Calculated properties

formula, symmetry, theory, remark, result
Mg5BeN4, Pm, r2SCAN meta-GGA, -, net magnetization 0.00 μB per atom
Br5MnTi, P2/c, r2SCAN+U+rVV10, the magnetic order is undecided, max. atomic moment 4.56 Bohr magnetons; magnetization 0.00 T; energy of the lowest non-ferromagnetic order relative to the ferromagnetic state 0.0 meV per magnetic atom